Q: What does ωB97M-V//ωB97X-D3(BJ) give for the reaction of WBr5 with CH3CH2OH to form W(CH3CH2O)Br4 and HBr in the gas phase?
A: The Eckart-barrier tunneling enhancement factor at the highest saddle point at 100 °C is 1, the Eckart-barrier tunneling enhancement factor at the highest saddle point at 200 °C is 1, the Eckart-barrier tunneling enhancement factor at the highest saddle point at 300 °C is 1 and the Eckart-barrier tunneling enhancement factor at the highest saddle point at 400 °C is 1.

Task: estimate the ωB97M-V//ωB97X-D3(BJ) result for the gas-phase abstraction Cu(dmap)2 + OH → Cu(CH3N(CH3)CH2C(CH3)O)(dmap) + H2O (dmap: 1-dimethylamino-2-propoxide) (remark: spin-contaminated).
Answer: Eckart-barrier tunneling enhancement factor at the highest saddle point at 100 °C 1, Eckart-barrier tunneling enhancement factor at the highest saddle point at 200 °C 1, Eckart-barrier tunneling enhancement factor at the highest saddle point at 300 °C 1 and Eckart-barrier tunneling enhancement factor at the highest saddle point at 400 °C 1

Q: What does ωB97M-V//ωB97X-D3(BJ) give for gas-phase CH3OH activation by Pt(CH3)2(CO)2 through oxidative addition to yield PtH(CH3O)(CH3)2(CO)2?
A: The Eckart-barrier tunneling enhancement factor at the highest saddle point at 100 °C is 3.6, the Eckart-barrier tunneling enhancement factor at the highest saddle point at 200 °C is 2.1, the Eckart-barrier tunneling enhancement factor at the highest saddle point at 300 °C is 1.6 and the Eckart-barrier tunneling enhancement factor at the highest saddle point at 400 °C is 1.4.

Q: What does ωB97M-V//ωB97X-D3(BJ) give for the gas-phase ligand exchange TiH(N(CH3)2)2Cl + SiH4 → TiH2(N(CH3)2)2 + SiH3Cl?
A: The Eckart-barrier tunneling enhancement factor at the highest saddle point at 100 °C is 1, the Eckart-barrier tunneling enhancement factor at the highest saddle point at 200 °C is 1, the Eckart-barrier tunneling enhancement factor at the highest saddle point at 300 °C is 1 and the Eckart-barrier tunneling enhancement factor at the highest saddle point at 400 °C is 1.

Task: estimate the ωB97M-V//ωB97X-D3(BJ) result for the vapor-phase conversion of RuHCl3 and SiH4 into RuH2Cl2 and SiH3Cl by exchange of ligands (remark: spin-contaminated).
Answer: Eckart tunneling coefficient of the highest-lying TS along the singlet reaction path at 100 °C 1, Eckart tunneling coefficient of the highest-lying TS along the singlet reaction path at 200 °C 1, Eckart tunneling coefficient of the highest-lying TS along the singlet reaction path at 300 °C 1 and Eckart tunneling coefficient of the highest-lying TS along the singlet reaction path at 400 °C 1

Task: estimate the ωB97M-V//ωB97X-D3(BJ) result for the gas-phase protolysis CoCl2 + HCOOH → Co(HCOO)Cl + HCl.
Answer: Eckart-barrier tunneling enhancement factor at the highest saddle point at 100 °C 1, Eckart-barrier tunneling enhancement factor at the highest saddle point at 200 °C 1, Eckart-barrier tunneling enhancement factor at the highest saddle point at 300 °C 1 and Eckart-barrier tunneling enhancement factor at the highest saddle point at 400 °C 1

Q: What does ωB97M-V//ωB97X-D3(BJ) give for the gas-phase ligand exchange Si(CH2CH3)(CH3)3 + Zn(C2H5)2 → Si(CH2CH3)2(CH3)2 + Zn(C2H5)(CH3)?
A: The Eckart-barrier tunneling enhancement factor at the highest saddle point at 100 °C is 1, the Eckart-barrier tunneling enhancement factor at the highest saddle point at 200 °C is 1, the Eckart-barrier tunneling enhancement factor at the highest saddle point at 300 °C is 1 and the Eckart-barrier tunneling enhancement factor at the highest saddle point at 400 °C is 1.

Q: What does ωB97M-V//ωB97X-D3(BJ) give for the gas-phase protolysis In(CH3)2(NH2) + NH3 → In(CH3)(NH2)2 + CH4?
A: The Eckart-barrier tunneling enhancement factor at the highest saddle point at 100 °C is 8.8, the Eckart-barrier tunneling enhancement factor at the highest saddle point at 200 °C is 3.2, the Eckart-barrier tunneling enhancement factor at the highest saddle point at 300 °C is 2.1 and the Eckart-barrier tunneling enhancement factor at the highest saddle point at 400 °C is 1.7.

Q: What does ωB97M-V//ωB97X-D3(BJ) give for the gas-phase abstraction Nb((CH3)3CN)(N(CH3)2)3 + CH3 → Nb(CH3C(CH2)(CH3)N)(N(CH3)2)3 + CH4?
A: The Eckart-barrier tunneling enhancement factor at the highest saddle point at 100 °C is 14, the Eckart-barrier tunneling enhancement factor at the highest saddle point at 200 °C is 4.5, the Eckart-barrier tunneling enhancement factor at the highest saddle point at 300 °C is 2.7 and the Eckart-barrier tunneling enhancement factor at the highest saddle point at 400 °C is 2.

Task: estimate the ωB97M-V//ωB97X-D3(BJ) result for the gas-phase silylation Hf(N(CH3)2)3Cp + SiH4 → Hf(N(CH3)2)3(SiH3) + CpH.
Answer: Eckart-barrier tunneling enhancement factor at the highest saddle point at 100 °C 1.1, Eckart-barrier tunneling enhancement factor at the highest saddle point at 200 °C 1, Eckart-barrier tunneling enhancement factor at the highest saddle point at 300 °C 1 and Eckart-barrier tunneling enhancement factor at the highest saddle point at 400 °C 1

Task: estimate the ωB97M-V//ωB97X-D3(BJ) result for the gas-phase protolysis TaBr3F2 + HF → TaBr2F3 + HBr.
Answer: Eckart-barrier tunneling enhancement factor at the highest saddle point at 100 °C 1, Eckart-barrier tunneling enhancement factor at the highest saddle point at 200 °C 1, Eckart-barrier tunneling enhancement factor at the highest saddle point at 300 °C 1 and Eckart-barrier tunneling enhancement factor at the highest saddle point at 400 °C 1

Task: estimate the ωB97M-V//ωB97X-D3(BJ) result for the gas-phase protolysis WBr5 + CH3CH(CH3)OH → W(CH3CH(CH3)O)Br4 + HBr.
Answer: Eckart-barrier tunneling enhancement factor at the highest saddle point at 100 °C 1, Eckart-barrier tunneling enhancement factor at the highest saddle point at 200 °C 1, Eckart-barrier tunneling enhancement factor at the highest saddle point at 300 °C 1 and Eckart-barrier tunneling enhancement factor at the highest saddle point at 400 °C 1